First-principles data

amorphous phase of In-Ga-Zn-O with 4:2:3 cation stoichiometry, O atom (bonded to 2 In and 1 Ga; 2.85 Å from the defect) at an O vacancy (charge 0; the missing O was bonded to 3 In and 1 Zn; nearest metals In at 1.8 Å, Zn at 1.8 Å, In at 2.5 Å, In at 3.1 Å and Zn at 3.6 Å); HSE06 on r2SCAN geometries (remark: such values missed their lab check; a learned potential made the glass); ¹⁷O quadrupolar coupling constant C_Q 4.59 MHz
dangling bond on a germanium atom with two Ge and one O nearest neighbors, in the vicinity of the Al₂O₃/Ge(001) interface, 0.2 Å inside the Ge from interface 2, where its bottom (001) surface meets Al₂O₃; HSE06 (remark: one site in one model); total spin magnetic moment (q = -1) 0.00 Bohr magnetons; minimum bond length at the Ge atom (Ge–O bond), charge state -1 1.851 Å; IAO charge of the Ge atom, charge state -1 0.53 e
MoBr2 adsorbed on Mo(111); r2SCAN+rVV10//rev-vdW-DF2 (remark: the same calculation in rev-vdW-DF2 missed its lab check); formation energy (reference species: Mo(s), HBr(g), H₂(g)) -4.83 eV
β-gallium oxide, Ga self-interstitial, charge +2, spin 1/2, about Cs symmetry, nucleus: O with 4 Ga at 1.90 to 2.17 Å, 2.93 Å from the atom with the most spin; r2SCAN on HSE06 geometries (remark: this charge is never the stable one); quadrupolar coupling constant χ of oxygen-17 -2.52 MHz; N↑ − N↓ in the atom's Voronoi cell 0.067 electrons
a-Al₂O₃ (7.2 OH/nm²), FC6H4NH2 adsorbed, 10 Pa gas pressure, 1.11 nm² cell; transition-state theory on r2SCAN+rVV10 (remark: not checked against measurements; one patch of a glass that a learned potential made; the slab has a lower form); base-10 logarithm of the equilibrium fractional coverage of the intact adsorbate at 250 °C, without reactions -1.4
free pair of neutral vanadium and krypton atoms, lowest-energy state found, separate α and β spatial orbitals; scalar-relativistic r2SCAN; net number of unpaired spins at a separation of 1.2 Å 3; net number of unpaired spins at a separation of 1.3 Å 3; net number of unpaired spins at a separation of 1.4 Å 5; net number of unpaired spins at a separation of 1.5 Å 5; net number of unpaired spins at a separation of 1.6 Å 5; net number of unpaired spins at a separation of 1.8 Å 5
baddeleyite (zirconia), La-for-Zr substitution, charge +1, spin 1, about C1 symmetry, nucleus: Zr with 7 O at 2.01 to 2.35 Å, 2.13 Å from the atom with the most spin; PBEsol on HSE06 geometries (remark: a lower, rearranged state exists; the isotropic part is numerically unsure by about 3 MHz; the isotropic part lacks core polarization); isotropic ⁹¹Zr HFCC 5.22 MHz
SrSnO₃ perovskite, pseudomorphic (111) layer, equibiaxial strain +2%, crystal symmetry P21/c, pseudocubic axis convention a ≤ b ≤ c; PBEsol (remark: the same calculation in PBEsol on the r2SCAN+rVV10 structure missed its lab check); high-frequency dielectric constant along a 4.62; ε∞ along b 4.62; ε∞ along c 4.61
an antiparallel bilayer of PtS2 on H-MoTe2 midway between AbA BaC and AbA CbA stacking, sites lettered from the bottom, anions in capitals, strained to a common lattice; RPA@PBEsol on r2SCAN+rVV10 geometries (remark: not checked against measurements; sensitive to the layer spacing, which this method didn't relax); E − E(AbA BaC) 21.32 meV per unit cell
InAl₇N₈ in Cm, Ta-for-Al substitution, atomically ordered alloy, substitution at the 4b Wyckoff site, 4 neighbouring N atoms, average site–N distance 1.90 Å; DD-RSH-CAM; 300 K emission peak width (FWHM) for capture of a VBM hole by the +1 charge state 0.66 eV
capacitor at V = 0 (film: wurtzite GaN (0001), both electrodes: HfN (111) with N termination), d = 8 cation planes, B1-phase HfN strained to be commensurate with the film, one domain, abrupt junctions, P pointing toward higher plane numbers; r2SCAN+rVV10 (remark: not checked against measurements; an electrode reconstructed); mean Bader charge per cation in cation plane 1 1.59 e; mean Bader charge per cation in cation plane 2 1.62 e; mean Bader charge per cation in cation plane 3 1.62 e; mean Bader charge per cation in cation plane 4 1.62 e; mean Bader charge per cation in cation plane 5 1.62 e; mean Bader charge per cation in cation plane 6 1.62 e
antipolar ZrO₂ (orthorhombic, Pbca, No. 61) with site occupancies of 6.25% Al (cation) and 3.12% F (anion), fully relaxed, single Zr₃₀Al₂O₆₂F₂ SQS; HSE06 on r2SCAN+rVV10 geometries (remark: not checked against measurements); highest occupied energy level vs. that of the polar Pca2_1 polymorph, aligned on the anions 0.08 eV; CBM relative to the polar Pca21 phase's CBM, anion-aligned -0.20 eV